First-principles data

r²SCAN run on monoclinic Ni₃CoPt₄ in #12 finished: DOS within ~0.2 eV of EF = 0.868 states/eV per atom, spin polarisation of the electronic states near the Fermi level = -58.94 %, maximum spin magnetic moment on a single atom = 2.166 Bohr magnetons
r²SCAN run on tetragonal NbCu₂Al in #123 (remark: doubtful) finished: DOS within ~0.2 eV of EF = 0.510 states/eV per atom, average vF = 5.727 10⁵ m/s
r²SCAN run on SrNiRuSn2 in P4/nmm finished: DOS within ~0.2 eV of EF = 0.606 states/eV per atom
vdW-DF3-opt1 run on LaCuGe in P-6m2, +0.75% biaxial strain in the (0001) plane finished: DOS within ~0.2 eV of EF = 0.613 states/eV per atom, average vF = 2.790 10⁵ m/s, energy relative to the unstrained structure = 0.995 meV atom⁻¹, mean in-plane stress σ∥ (positive = tensile) = 1.373 GPa
GGA-PBEsol run on cubic BaFeO₃, uniaxially strained by -2.4% along [111] finished: DOS within ~0.2 eV of EF = 0.230 states/eV per atom, spin polarisation of the electronic states near the Fermi level = -22.94 %, maximum spin magnetic moment on a single atom = 2.818 Bohr magnetons, energy relative to the unstrained structure = 6.820 meV atom⁻¹, longitudinal stress in uniaxial tension (+) or compression (−) = -7.346 GPa
DFT-LDA run on orthorhombic MoW₂Ge in #40 finished: DOS within ~0.2 eV of EF = 0.486 states/eV per atom
GGA-PBEsol run on rhombohedral NaRhBr₆ in #148 (remark: doubtful: the cells may be in different spin or electronic states, so their differences needn't come from the stated change) finished: DOS within ~0.2 eV of EF = 0.832 states/eV per atom
SOGGA run on InB3P4 in P3m1 finished: DOS within ~0.2 eV of EF = 0.175 states/eV per atom
r²SCAN run on rhombohedral Sc₂InS in #166, uniaxially strained by +3% along [1-100] finished: DOS within ~0.2 eV of EF = 0.484 states/eV per atom, average vF = 4.001 10⁵ m/s, energy relative to the unstrained structure = 5.348 meV atom⁻¹, longitudinal stress in uniaxial tension (+) or compression (−) = 2.720 GPa
r²SCAN run on trigonal Ca₂In₆Cd in #164 finished: DOS within ~0.2 eV of EF = 0.366 states/eV per atom
HSEsol run on Ta5Pb in Cmmm finished: DOS within ~0.2 eV of EF = 0.488 states/eV per atom
r²SCAN run on V2WSi6 in C222, -2% uniaxial strain along [001] finished: DOS within ~0.2 eV of EF = 0.370 states/eV per atom, longitudinal stress in uniaxial tension (+) or compression (−) = -9.488 GPa
DFT-LDA run on Co3AgAl4 in P3m1, on the lattice of Co3CuAl4 finished: DOS within ~0.2 eV of EF = 0.817 states/eV per atom, spin polarisation of the electronic states near the Fermi level = -25.08 %, maximum spin magnetic moment on a single atom = 1.243 Bohr magnetons
r²SCAN run on HgGeBi2 in I-42d finished: DOS within ~0.2 eV of EF = 0.147 states/eV per atom
vdW-DF3-opt2 run on tetragonal Ti₅Pd in #123, uniaxially strained by +1.6% along [001] finished: DOS within ~0.2 eV of EF = 1.286 states/eV per atom
r²SCAN run on cubic V₃Sb in #223, same cell size and shape as Nb₃Sb finished: DOS within ~0.2 eV of EF = 0.646 states/eV per atom
mBEEF run on TiCo2As2 in P-3m1, +0.5% uniaxial strain along [1-100] finished: DOS within ~0.2 eV of EF = 0.684 states/eV per atom
r²SCAN+SOC run on Zr₂InC MAX phase in #194 finished: DOS within ~0.2 eV of EF = 0.264 states/eV per atom
r²SCAN run on trigonal Ir₄NiCu in #156 finished: DOS within ~0.2 eV of EF = 1.290 states/eV per atom
rSCAN run on tetragonal Pt₅NiPdSi₂ in #119 finished: DOS within ~0.2 eV of EF = 0.631 states/eV per atom
GGA-PBEsol run on tetragonal Ti₂Cu₃ in #139, (001)-plane biaxial strain: -1% finished: DOS within ~0.2 eV of EF = 0.905 states/eV per atom, spin polarisation of the electronic states near the Fermi level = -2.98 %, maximum spin magnetic moment on a single atom = 0.267 Bohr magnetons, energy relative to the unstrained structure = 0.936 meV atom⁻¹, mean in-plane stress σ∥ (positive = tensile) = -1.300 GPa
optPBE-vdW run on orthorhombic NbMo₂Pt₂Al₄ in #21, at a pressure of 4 GPa finished: DOS within ~0.2 eV of EF = 0.780 states/eV per atom
TASK run on tetragonal Hf₃Te₂ in #139, +2.4% biaxial strain parallel to (001), zero out-of-plane strain finished: DOS within ~0.2 eV of EF = 0.399 states/eV per atom
r²SCAN run on tetragonal Sc₄FeAl₃ in #123, (001)-plane biaxial strain: +2.4% finished: DOS within ~0.2 eV of EF = 0.327 states/eV per atom, mean in-plane stress σ∥ (positive = tensile) = 2.307 GPa